{"formula": "(110)-oriented CsCl-type ZnLa surface", "case": "5.3 Å slab", "xc": "PBE+D4", "remark": "doubtful: it includes the strain energy of another functional's geometry", "surface energy [J/m²]": 1.0}